DFT results

Crystal	Symmetry	System	Theory	Result
HfO6Ti2	C2	-	SevenNet-0 (machine-learned potential)	E_f -3.13 eV atom⁻¹
RhCuAl	Imma	at 12 GPa	PET-OMat-S (machine-learned potential)	atomic volume 13.3 Å3/atom
C2SiTi	P3m1	P3m1 order with 38% unlike pairs	PET-OMat-S (machine-learned potential)	E_f -0.12 eV atom⁻¹
CsLiCdF4	P4/mmm	on the lattice of CsLiZnF4	rVV10	calculated minimum direct energy gap 4.209 eV